r2SCAN+rVV10 predicts that the (103) tetragonal MgHgSn2As4 surface [I-4] has a surface energy σ of 0.7 J/m^2.
r2SCAN gives the (210) surface of PdAg [Pm-3m] a surface energy σ of 1.4 J/m^2.
r2SCAN+rVV10 predicts that the (100) monoclinic RbCOF3 surface [P21/c] has a surface energy σ of 0.2 J/m^2.
r2SCAN predicts that the (33-1) monoclinic Mg3SeS2 surface [Cc] has a surface energy σ of 0.6 J/m^2.
r2SCAN predicts that the (001) tetragonal Ta5Ga3 surface [I4/mcm] has a surface energy σ of 2.4 J/m^2.
r2SCAN gives the (10-11) hexagonal ScMn6Ge6 surface [P6/mmm] a surface energy σ of 1.5 J/m^2.
r2SCAN gives the (0001) rhombohedral K2Sn(BO3)2 surface [R-3m] a surface energy σ of 0.2 J/m^2.
r2SCAN gives the (0001) hexagonal Rh6Sn3B2Bi2 surface [P-62m] a surface energy σ of 0.2 J/m^2.
r2SCAN+rVV10 gives the (11-20) rhombohedral Mg3Al2Se6 surface [R3] a surface energy σ of 0.5 J/m^2.
r2SCAN gives the (11-21) trigonal Nb4W2Mo3 surface [P-3m1] a surface energy σ of 3.2 J/m^2.
r2SCAN gives the (103) gamma-LiAlO2 surface a surface energy σ of 1.6 J/m^2.
r2SCAN predicts that the (100) monoclinic Fe8Co2Ga surface [C2/m] has a surface energy σ of 2.3 J/m^2.